Computed values

With LAK on r²SCAN geometries, we obtain for an O atom (bonded to 1 In, 1 Ga and 1 Zn; 2.71 Å from the defect) at an O vacancy (charge 0; the missing O was bonded to 1 In, 1 Ga and 1 Zn; nearest metals Zn at 1.6 Å, Ga at 1.8 Å, In at 2.5 Å, Zn at 2.6 Å and In at 3.1 Å) in InGaZnO₄ in a low-density amorphous state at 5.24 g/cm³ (remark: such values missed their lab check; a learned potential made the glass) a quadrupole coupling C_Q of ¹⁷O of 4.25 MHz.